First-principles data

the gas-phase dissociative electron attachment e⁻ + AlCl → Al⁻ + Cl
functional: r2SCAN-D4//ωB97X-D3(BJ)
remark: not checked against measurements
thermochemical threshold Eth(0 K): 4.56 eV

gas-phase dissociative ionization e⁻ + BMeBr → BMe + Br⁺ + 2 e⁻
functional: CCSD(T)//ωB97X-D3(BJ)
remark: not checked against measurements
thermochemical threshold Eth(0 K): 14.82 eV

gas-phase dissociative ionization e⁻ + SiMe3(CF3) → SiMe3 + CF3⁺ + 2 e⁻
functional: ωB97M-V//ωB97X-D3(BJ)
remark: not checked against measurements
thermochemical threshold Eth(0 K): 13.06 eV

the gas-phase dissociative ionization e⁻ + SO2Cl2 → SOCl2 + O⁺ + 2 e⁻
functional: CCSD(T)//ωB97X-D3(BJ)
remark: not checked against measurements
thermochemical threshold Eth(0 K): 17.49 eV